DFT results

## monoclinic Cd3SSeTe (Cc, no. 9)
PBE results
electron effective mass: 0.07 m₀

## orthorhombic AuCrK2F8 (Immm, no. 71)
PBE+U results
net spin moment: 0.25 Bohr magnetons per atom

## trigonal Al2NP (P3m1, no. 156), (10-10) in-plane biaxial strain of -1.5%
PBE results
c-axis lattice parameter: 5.707 Å
ρ: 2.743 g/cm^3
average nearest-neighbour interatomic distance: 2.022 Å
shortest bond length from Al to its first coordination sphere: 1.895 Å
maximum first-shell Al–neighbour separation r_max: 2.089 Å
out-of-plane strain normal to (10-10): 1.067 %

## chromic chloride, 2D sheet
r2SCAN results
remark: without LO-TO splitting
highest optical phonon frequency at Γ: 394 1/cm

## WO3 (Cmcm)
PBE+D3(BJ) results
remark: without LO-TO splitting
highest optical phonon frequency at Γ: 1010 1/cm

## trigonal AlGa5As6 (P3m1, no. 156)
PBE results
lattice constant a: 4.076 Å
c-axis lattice parameter: 19.94 Å
ρ: 4.776 g/cm^3
average nearest-neighbour interatomic distance: 2.493 Å
shortest bond length from Al to its first coordination sphere: 2.483 Å
maximum first-shell Al–neighbour separation r_max: 2.488 Å

## monoclinic WNbSe4 (C2/m, no. 12), (100) in-plane biaxial strain of +2%
vdW-DF2 results
remark: doubtful
average DOS within approximately ±0.4 eV of the Fermi level: 0.473 states/eV per atom

## Rb2Sn2H5Br (P4/mmm), at 3 GPa
PBE results
remark: doubtful
average DOS within approximately ±0.2 eV of the Fermi level: 0.070 states/eV per atom

## MoSe2, sheet
RPBE results
remark: without LO-TO splitting
highest optical phonon frequency at Γ: 328 1/cm

## ZrSSe, 2D sheet
PBE results
remark: doubtful
E_vac − E_VBM: 5.89 eV

## Sn2GePb5 (P3m1), -0.75% uniaxial strain along [0001]
PBEsol results
⟨ε⊥⟩: 0.214 %

## tetragonal ordered Hf0.5Ti0.5O2 (P4/nbm, no. 125), initial Pban structure
PBEsol results
relative energy vs. the P4/nbm polymorph: 0.000 meV/atom